r2SCAN with a full core hole gives an O atom (neighbours Zn at 1.99 Å (which has 4 O), Zn at 2.09 Å (4 O), In at 2.10 Å (5 O), In at 2.25 Å (6 O); 1.68 Å from the defect) at an O vacancy (charge +2; the missing O was bonded to 2 In and 2 Zn; nearest metals Zn at 1.9 Å, In at 1.9 Å, Zn at 2.0 Å, In at 2.5 Å and Zn at 3.0 Å) in amorphous oxide of In and Zn in the atomic ratio 1:2 (1 eV broadening, energy scale calibrated to ZnO's measured peak) (remark: such values missed their lab check; a learned potential made the glass) a peak energy of the O K-edge absorption (5th of 5 peaks) of 546.4 eV.

r2SCAN with half a core hole gives an O atom (neighbours Ga at 1.84 Å (which has 4 O), Zn at 1.87 Å (3 O), Zn at 1.91 Å (4 O); 3.33 Å from the defect) at an O vacancy (charge 0; the missing O was bonded to 2 In and 1 Zn; nearest metals In at 1.9 Å, Zn at 2.3 Å, Zn at 2.6 Å, In at 2.7 Å and Zn at 3.2 Å) in amorphous mixed oxide of indium, gallium and zinc in the atomic proportions 2:1:2 (1 eV broadening, energy scale calibrated to ZnO's measured peak) (remark: such values missed their lab check; a learned potential made the glass; it may ionize in a larger cell) a peak energy of the O K-edge absorption (5th of 6 peaks) of 543.0 eV and a peak energy of the O K-edge absorption (6th of 6 peaks) of 546.6 eV.

LAK with a full core hole on r2SCAN geometries gives an O atom (neighbours In at 2.10 Å (which has 5 O), In at 2.14 Å (5 O), In at 2.19 Å (5 O); 3.18 Å from the defect) at an O vacancy (charge +2; the missing O was bonded to 3 In; nearest metals In at 2.3 Å, In at 2.5 Å, In at 3.2 Å, In at 3.6 Å and In at 3.7 Å) in amorphous oxide of In and Zn in the atomic ratio 5:1 (1 eV broadening, energy scale calibrated to ZnO's measured peak) (remark: such values missed their lab check; a learned potential made the glass; includes a lasting rearrangement of the glass) a peak energy of the O K-edge absorption (5th of 7 peaks) of 538.7 eV, a peak energy of the O K-edge absorption (6th of 7 peaks) of 543.4 eV and a peak energy of the O K-edge absorption (7th of 7 peaks) of 545.4 eV.

r2SCAN with half a core hole gives an O atom (neighbours Ga at 1.91 Å (which has 5 O), Ga at 2.00 Å (5 O), In at 2.10 Å (5 O)) in amorphous oxide of In and Ga in the atomic ratio 1:2 (defect-free, quenched sample 3, 1 eV broadening, energy scale calibrated to ZnO's measured peak) (remark: such values missed their lab check; a learned potential made the glass) a peak energy of the O K-edge absorption (5th of 5 peaks) of 545.2 eV.

r2SCAN with half a core hole gives an O atom (neighbours Ga at 1.93 Å (which has 4 O), In at 2.11 Å (5 O), In at 2.20 Å (5 O)) in melt-quenched amorphous InGaZnO4 (quench rate 3 K/ps) (defect-free, quenched sample 6, 1 eV broadening, energy scale calibrated to ZnO's measured peak) (remark: such values missed their lab check; a learned potential made the glass) a peak energy of the O K-edge absorption (5th of 5 peaks) of 546.1 eV.

LAK with a full core hole on r2SCAN geometries predicts that an O atom (neighbours Ga at 1.83 Å (which has 4 O), Zn at 1.90 Å (3 O), Zn at 2.01 Å (4 O); 2.82 Å from the defect) at an O vacancy (charge 0; the missing O was bonded to 1 Ga and 3 Zn; nearest metals Zn at 1.5 Å, Ga at 1.7 Å, Zn at 2.0 Å, Zn at 3.1 Å and Zn at 3.2 Å) in amorphous oxide of Ga and Zn in the atomic ratio 1:2 (1 eV broadening, energy scale calibrated to ZnO's measured peak) (remark: such values missed their lab check; a learned potential made the glass) has a peak energy of the O K-edge absorption (5th of 5 peaks) of 545.7 eV.